{"compound": "Cd1 Hg2 Se2 Te1", "space_group": "Imm2", "method": "DFT-PBEsol", "shear modulus (Hill average) [GPa]": 14.28, "Young's modulus (Hill average) [GPa]": 38.97, "Poisson's ratio (Hill average)": 0.364, "longitudinal speed of sound in a polycrystal [km/s]": 3.034, "transverse speed of sound in a polycrystal [km/s]": 1.403, "elastic Debye temperature [K]": 150.6}
{"compound": "Ag2 Be1 Se4 Ti1", "space_group": "I-4", "method": "DFT-PBEsol", "shear modulus (Hill average) [GPa]": 12.79, "Young's modulus (Hill average) [GPa]": 35.99, "elastic constant C11 [GPa]": 78.22, "elastic constant C12 [GPa]": 58.96, "elastic constant C13 [GPa]": 57.51}
{"compound": "MnIrTe", "space_group": "F-43m", "method": "MACE-MPA-0 (machine-learned potential)", "shear modulus (Hill average) [GPa]": 33.47, "Young's modulus (Hill average) [GPa]": 92.11, "elastic constant C11 [GPa]": 167.1, "elastic constant C12 [GPa]": 102.2, "elastic constant C44 [GPa]": 34.20, "Poisson's ratio (Hill average)": 0.376}
{"compound": "Au1 Ca1 In1 La1", "space_group": "F-43m", "method": "MACE-MPA-0 (machine-learned potential)", "shear modulus (Hill average) [GPa]": 18.95, "Young's modulus (Hill average) [GPa]": 50.64, "elastic constant C11 [GPa]": 73.56, "elastic constant C12 [GPa]": 40.52, "elastic constant C44 [GPa]": 20.76, "Poisson's ratio (Hill average)": 0.336}
{"compound": "Al1 C3 Nb2 Ti1", "space_group": "R3m", "method": "MACE-MPA-0 (machine-learned potential)", "remark": "doubtful: the cell is unstable against strain in DFT", "shear modulus (Hill average) [GPa]": 51.35, "Young's modulus (Hill average) [GPa]": 141.0, "elastic constant C11 [GPa]": 375.8, "elastic constant C12 [GPa]": 157.9, "elastic constant C13 [GPa]": 128.9, "elastic constant C33 [GPa]": 191.6}
{"compound": "Be1 Na1 Sb1", "space_group": "P-6m2", "method": "AM05", "shear modulus (Hill average) [GPa]": 18.88, "Young's modulus (Hill average) [GPa]": 48.06, "elastic constant C11 [GPa]": 121.4, "elastic constant C12 [GPa]": 32.63, "elastic constant C13 [GPa]": 2.62, "elastic constant C33 [GPa]": 45.97}
{"compound": "In2 O1 Ti6", "space_group": "Fm-3m", "method": "PET-OMAD-S (machine-learned potential)", "shear modulus (Hill average) [GPa]": 46.28, "Young's modulus (Hill average) [GPa]": 123.7, "elastic constant C11 [GPa]": 158.9, "elastic constant C12 [GPa]": 108.9, "elastic constant C44 [GPa]": 69.81, "Poisson's ratio (Hill average)": 0.336}
{"compound": "Ag1 P1 Sr1", "space_group": "P-6m2", "method": "PET-OMAD-S (machine-learned potential)", "shear modulus (Hill average) [GPa]": 33.33, "Young's modulus (Hill average) [GPa]": 84.15, "elastic constant C11 [GPa]": 134.2, "elastic constant C12 [GPa]": 54.13, "elastic constant C13 [GPa]": 23.58, "elastic constant C33 [GPa]": 84.86}
{"compound": "K3RbAg2Bi2", "space_group": "Pm", "method": "PET-OMat-S+D3(BJ) (machine-learned potential)", "shear modulus (Hill average) [GPa]": 9.40, "Young's modulus (Hill average) [GPa]": 23.71, "Poisson's ratio (Hill average)": 0.262, "longitudinal speed of sound in a polycrystal [km/s]": 2.441, "transverse speed of sound in a polycrystal [km/s]": 1.387, "elastic Debye temperature [K]": 139.6}
{"compound": "ordered Cd0.2Hg0.8S0.8Se0.2", "space_group": "R3m", "method": "PET-MAD-S 1.6 (machine-learned potential)", "shear modulus (Hill average) [GPa]": 13.01, "Young's modulus (Hill average) [GPa]": 36.05, "elastic constant C11 [GPa]": 71.90, "elastic constant C12 [GPa]": 47.20, "elastic constant C13 [GPa]": 38.76, "elastic constant C33 [GPa]": 81.15}
{"compound": "S3 Sc2", "space_group": "R-3c", "method": "PET-OMAD-S (machine-learned potential)", "shear modulus (Hill average) [GPa]": 36.44, "Young's modulus (Hill average) [GPa]": 95.32, "elastic constant C11 [GPa]": 122.5, "elastic constant C12 [GPa]": 61.11, "elastic constant C13 [GPa]": 61.71, "elastic constant C33 [GPa]": 130.6}
{"compound": "As1 Pt1 Te1", "space_group": "Pmn2_1", "method": "MACE-MPA-0 (machine-learned potential)", "shear modulus (Hill average) [GPa]": 40.36, "Young's modulus (Hill average) [GPa]": 106.4, "Poisson's ratio (Hill average)": 0.319, "longitudinal speed of sound in a polycrystal [km/s]": 3.937, "transverse speed of sound in a polycrystal [km/s]": 2.032, "elastic Debye temperature [K]": 239.9}
{"compound": "ordered Ba0.5Sr0.5CO3", "space_group": "Pm", "method": "MACE-MPA-0 (machine-learned potential)", "shear modulus (Hill average) [GPa]": 19.36, "Young's modulus (Hill average) [GPa]": 51.57, "highest zone-centre vibration of the computed cell [cm⁻¹]": 1414, "energy of mixing from BaCO3 and SrCO3 in the P21/m structure [meV/atom]": 9.519, "Poisson's ratio (Hill average)": 0.332, "longitudinal speed of sound in a polycrystal [km/s]": 4.525}
{"compound": "Zn2SnSe3S", "space_group": "Cm", "method": "PET-OMat-S (machine-learned potential)", "shear modulus (Hill average) [GPa]": 19.52, "Young's modulus (Hill average) [GPa]": 48.38, "highest zone-centre vibration of the computed cell [cm⁻¹]": 308.5, "energy of mixing from Zn2SnSe4 and Zn2SnS4 in the I-42m structure [meV/atom]": 2.618, "Poisson's ratio (Hill average)": 0.239, "longitudinal speed of sound in a polycrystal [km/s]": 3.466}
{"compound": "As1 Ca1 Mg1 N3", "space_group": "P2_1", "method": "PET-OMat-S (machine-learned potential)", "shear modulus (Hill average) [GPa]": 58.48, "Young's modulus (Hill average) [GPa]": 149.6, "highest zone-centre vibration of the computed cell [cm⁻¹]": 798.5, "energy of mixing from Mg2AsN3 and Ca2AsN3 in the Cmc21 structure [meV/atom]": 1.632, "Poisson's ratio (Hill average)": 0.279, "longitudinal speed of sound in a polycrystal [km/s]": 7.256}
{"compound": "Na2 Sb2 Th1", "space_group": "P-3m1", "method": "PET-OMat-S (machine-learned potential)", "shear modulus (Hill average) [GPa]": 18.99, "Young's modulus (Hill average) [GPa]": 47.94, "elastic constant C11 [GPa]": 65.82, "elastic constant C12 [GPa]": 21.30, "elastic constant C13 [GPa]": 22.44, "elastic constant C33 [GPa]": 43.79}
{"compound": "Mo2 Nb4 Ta3", "space_group": "P-3m1", "method": "PET-OMAD-S (machine-learned potential)", "shear modulus (Hill average) [GPa]": 37.46, "Young's modulus (Hill average) [GPa]": 105.0, "elastic constant C11 [GPa]": 223.4, "elastic constant C12 [GPa]": 151.8, "elastic constant C13 [GPa]": 155.9, "elastic constant C33 [GPa]": 227.5}
{"compound": "ordered AlP0.5As0.5", "space_group": "P2_1/m", "method": "PET-OMAD-S (machine-learned potential)", "shear modulus (Hill average) [GPa]": 33.29, "Young's modulus (Hill average) [GPa]": 85.64, "Poisson's ratio (Hill average)": 0.286, "Vickers hardness (empirical estimate) [GPa]": 5.027, "longitudinal speed of sound in a polycrystal [km/s]": 6.120, "transverse speed of sound in a polycrystal [km/s]": 3.350}
{"compound": "Cu3 In1 O6 Sc2", "space_group": "C2/m", "method": "DFT-r2SCAN", "shear modulus (Hill average) [GPa]": 41.76, "Young's modulus (Hill average) [GPa]": 114.3, "highest zone-centre vibration of the computed cell [cm⁻¹]": 686.8, "energy of mixing from CuInO2 and CuScO2 in the R-3m structure [meV/atom]": 19.15, "Poisson's ratio (Hill average)": 0.369, "longitudinal speed of sound in a polycrystal [km/s]": 6.233}
{"compound": "Ga4 In1 Sb3 Te3", "space_group": "Pmm2", "method": "DFT-PBEsol", "shear modulus (Hill average) [GPa]": 17.35, "Young's modulus (Hill average) [GPa]": 44.10, "highest zone-centre vibration of the computed cell [cm⁻¹]": 221.2, "energy of mixing from Ga5Sb3Te3 and In5Sb3Te3 in the Pmm2 structure [meV/atom]": 13.71, "Poisson's ratio (Hill average)": 0.271, "longitudinal speed of sound in a polycrystal [km/s]": 3.162}
{"compound": "ordered InAs0.8Sb0.2", "space_group": "R3m", "method": "PET-OMAD-S (machine-learned potential)", "shear modulus (Hill average) [GPa]": 23.01, "Young's modulus (Hill average) [GPa]": 59.69, "elastic constant C11 [GPa]": 83.83, "elastic constant C12 [GPa]": 33.00, "elastic constant C13 [GPa]": 28.77, "elastic constant C33 [GPa]": 92.81}
{"compound": "Cr1 Ru1 V1 Zr1", "space_group": "P4mm", "method": "MACE-MPA-0 (machine-learned potential)", "shear modulus (Hill average) [GPa]": 62.74, "Young's modulus (Hill average) [GPa]": 168.4, "elastic constant C11 [GPa]": 305.0, "elastic constant C12 [GPa]": 98.92, "elastic constant C13 [GPa]": 125.6, "elastic constant C33 [GPa]": 295.2}
{"compound": "KRbZrClI3Br2", "space_group": "P1", "method": "PET-OMat-S (machine-learned potential)", "shear modulus (Hill average) [GPa]": 2.24, "Young's modulus (Hill average) [GPa]": 5.74, "highest zone-centre vibration of the computed cell [cm⁻¹]": 284.7, "Poisson's ratio (Hill average)": 0.282, "longitudinal speed of sound in a polycrystal [km/s]": 1.450, "transverse speed of sound in a polycrystal [km/s]": 0.799}
{"compound": "C2 Cs1 S6 Sc1", "space_group": "R-3", "method": "PET-OMat-S (machine-learned potential)", "shear modulus (Hill average) [GPa]": 7.96, "Young's modulus (Hill average) [GPa]": 21.21, "elastic constant C11 [GPa]": 42.21, "elastic constant C12 [GPa]": 13.06, "elastic constant C13 [GPa]": 14.53, "elastic constant C33 [GPa]": 25.96}